- orthorhombic (Pca2_1) Hf0.5Zr0.5O2(001) ferroelectric capacitor with Ti-terminated TiN(111) electrodes at zero bias, 8 cation layers thick, ordered alloy, rock-salt TiN strained to match the film, abrupt interfaces, single domain, polarization referenced to cubic fluorite, 1/2 extra N per outermost cation at the top interface, polarization pointing away from that interface: r²SCAN+rVV10 (remark: the same calculation in HSE06 missed its lab check; the film became distorted at an interface) electron barrier height for polarization directed toward the interface 0.37 eV